Simulation summary

MgIr2Ga2 (space group P4/mbm) | SCAN (remark: doubtful: it includes the strain energy of another functional's geometry) | heat of formation -0.5 eV/atom
monoclinic Y6C2N (space group No. 12) | vdW-DF3-opt2 (remark: doubtful: it includes the strain energy of another functional's geometry) | heat of formation -0.7 eV/atom